Calculated properties

rhombohedral AgBiSe₂, P = 1.5 GPa | r²SCAN | onset of strong absorption (10 per μm): 1.616 eV | reflectance at 589 nm: 59.33 % | refractive index at 589 nm: 6.904 | extinction coefficient at 589 nm: 2.329 | refractive index at 193 nm: 1.018 | extinction coefficient at 193 nm: 1.487
ZnMn₂TiO₆ in R3, biaxially strained by -0.75% in the (0001) plane | r²SCAN | calculated band gap: 1.13 eV